Computed values

According to GGA-PBE, V substituting for Mo in MoSi2 [Fmmm] (under +0.75% of biaxial strain in the (110) plane, 1 in 9) has a substitutional energy of 0.3 eV.
According to PET-OMat-S (machine-learned potential), P substituting for S in a sheet of TiSSe (1 in 12) has a substitutional energy of 1.8 eV.
At the GGA-PBEsol level, a Cd atom occupying a Li lattice site in half-Heusler LiZnN (1 in 16) shows a substitutional energy of 4.2 eV.
According to PET-OMat-S (machine-learned potential), a Pb atom occupying a Bi lattice site in NaBiTe2 [No. 166] (1 in 7) has a substitutional energy of 0.0 eV.